Formula, Space group, Case, Functional, Remark, Result
L10 TiGa(101), -, 9.1 Å thick, PW91, doubtful: it includes the strain energy of another functional's geometry, surface energy 1.47 J/m²
In2Al5Ga3Sb10, Pm, -, DFT-r2SCAN, doubtful: it includes the strain energy of another functional's geometry, energy of mixing from InGa4Sb5 and InAl4Sb5 in the R3m structure 2.116 meV/atom
Ge2Sb2Se5, -, two-dimensional (2D) nanosheet, rev-vdW-DF2, -, electron affinity 4.71 eV
Ti4Co7Ge6, Im-3m, "Au substituting for Co (4-fold site), 14.3% Au", DFT-PBEsol, -, density of states within about 0.4 eV of the Fermi level 0.786 states/eV per atom; spin polarisation near the Fermi level 15.68 %; net spin moment of the cell 1.955 μB; largest spin moment on one atom 0.456 μB
delafossite LuAgO2, "R-3m, No. 166", "Pb atom occupying an Ag lattice site (Pb_Ag), 1/7 substitution", DFT-r2SCAN, doubtful: it includes the strain energy of another functional's geometry, substitution energy 0.60 eV
Tl2PbSnTe4(100), "C2/m, No. 12", 14.8 Å thick, DFT-PBEsol, -, surface energy 0.30 J/m²
Ni2Cu3, C2/m, -, PET-OMat-S (machine-learned potential), -, shear modulus (Hill average) 68.50 GPa; Young's modulus (Hill average) 181.2 GPa; Poisson's ratio (Hill average) 0.323; longitudinal speed of sound in a polycrystal 5.373 km/s; transverse speed of sound in a polycrystal 2.750 km/s; elastic Debye temperature 408.8 K
W2NbS4Se2, "Cm, No. 8", "Cl atom occupying a S lattice site (Cl_S) (site 3 of 4), 8.33% Cl doping", PBE+D3(BJ), -, lattice constant a 12.33 Å; lattice constant b 3.256 Å; lattice constant c 9.611 Å; mean distance from the doped site to its 3 nearest neighbours 2.500 Å; change in volume per atom 0.366 %
LiCa3MgB3N6, "R-3m, No. 166", "O atom occupying a N lattice site (O_N), 1/12 substitution", DFT-r2SCAN, -, lattice constant a 9.992 Å; lattice constant c 5.888 Å; mean distance from the doped site to its nearest neighbour 1.350 Å; change in volume per atom 0.362 %
Sc3AlInN5, Cm, -, DFT-PBEsol, -, calculated band gap 1.11 eV
TaNbWP3, "P3m1, No. 156", "neutral W vacancy (V_W), 24 atoms/cell", DFT-PBE, -, density of states within about 0.4 eV of the Fermi level 0.381 states/eV per atom
SrAl2Si2(10-11), "P-3m1, No. 164", 13.0 Å thick, PBE+D3(BJ), -, work function 3.53 eV